Task: estimate the MACE-MPA-0+D3(BJ) (machine-learned potential) result for Sb4Se4BrCl3 in P3m1, No. 156 (ε_[1-100] = -3.6%, uniaxial) (remark: without LO-TO splitting).
Answer: ω_max(Γ) 219 cm⁻¹

Task: estimate the r²SCAN result for CsInI2 in C2/c.
Answer: enthalpy of formation -1.25 eV per atom

Q: What does PBEsol give for NiCoHfSi3 in R3m, No. 160 (pressurized to 6 GPa)?
A: The density of states N(E) averaged over approximately EF ± 0.2 eV is 0.349 states/eV per atom.

Task: estimate the HSE06 result for SnPb2MgSe4 in C2/m, No. 12 (pressurized to 3 GPa).
Answer: average volume per atom 25.4 Å3/atom